Calculations on tetragonal Zr2CuAl5 (P4/mmm) with r2SCAN, from the Fermi surface yield a ⟨ω_p⟩ of 4.97 eV. With r2SCAN, we obtain for the (10-10) surface of Zr4AlC3 (P63/mmc) a work function φ of 3.33 eV. With r2SCAN+rVV10, we obtain for rhombohedral Eu7Er8VTe16 (R-3m) (remark: 4f moments left out; the magnetic order is undecided) a maximum on-site magnetic moment of 6.91 Bohr magnetons, a saturation magnetization of 0.12 T, an absolute value of the spin polarization at E_F of 23 % and an energy gain of the FM state over the most stable alternative spin configuration of -7 meV per magnetic atom. Calculations on Cd2UO5 (C2/c) with HSE06 yield a calculated VBM–CBM gap of 3.91 eV.